compound  case  theory  remark  log10 of the rate constant of the reaction from the adsorbed state in s⁻¹ (250 °C)
clean Co(0001) surface  reaction [C6H17N2Si]* + CoCp2 → C5H5* + [C6H17N2Si]Co(C5H5)* (CoCp2 = bis(cyclopentadienyl)cobalt) at a full inhibitor layer of bis(dimethylamino)dimethylsilane (bound by SiMe2(NMe2)2 → SiC6H17N2* + ½ H2; 0.7 per nm²), 1.47 nm² slab cell, gas phase at 10 Pa  transition-state theory on rev-vdW-DF2//r2SCAN+rVV10  not checked against measurements; with estimated vibrations  -1.2
amorphous SiO2 surface with an OH density of 4.1 nm⁻²  reaction [C2H3O2]* + AlMe3 → Me* + [C2H3O2]AlMe2 (AlMe3 = trimethylaluminium) at a full inhibitor layer of acetic acid (bound by AcOH + OH* → C2H3O2* + H2O; 3.4 per nm²), 1.45 nm² slab cell, gas phase at 10 Pa  transition-state theory on HSE06-D3(BJ)//r2SCAN+rVV10  not checked against measurements; from a constrained structure, not a true saddle; one patch of a glass that a learned potential made; the slab has a lower form; with estimated vibrations  1.2